Ga<sub>2</sub>Sn<sub>4</sub>BiAs (Aem2, orthorhombic), +1.2% equibiaxial strain in (001) / DFT-r2SCAN / cell length a 9.062 angstrom / b lattice parameter 9.011 angstrom / length of lattice vector c 12.49 angstrom / calculated density 5.850 g/cm³ / average nearest-neighbor distance 2.702 angstrom / shortest bond length from Ga to its first coordination sphere 2.639 angstrom
C<sub>16</sub>H<sub>10</sub>ZnN<sub>4</sub>S<sub>4</sub> (C2, monoclinic), +2% equibiaxial strain in (010) / r2SCAN+D3(BJ) / cell length a 23.00 angstrom / b lattice parameter 4.855 angstrom / length of lattice vector c 8.089 angstrom / calculated density 1.764 g/cm³ / average nearest-neighbor distance 1.254 angstrom / shortest bond length from H to its first coordination sphere 1.082 angstrom
CuAgCdGeSe<sub>2</sub>Te<sub>2</sub> (P1, triclinic) / DFT-r2SCAN / cell length a 6.088 angstrom / b lattice parameter 6.109 angstrom / length of lattice vector c 7.233 angstrom / calculated density 5.829 g/cm³ / average nearest-neighbor distance 2.512 angstrom
W<sub>2</sub>FeB<sub>2</sub> (P4/mbm, tetragonal) / DFT-PBEsol / cell length a 5.710 angstrom / length of lattice vector c 3.157 angstrom / calculated density 14.36 g/cm³ / average nearest-neighbor distance 2.118 angstrom; vs experiment: a = 5.69, c = 3.162 Å (U3Si2 type, high-temperature phase)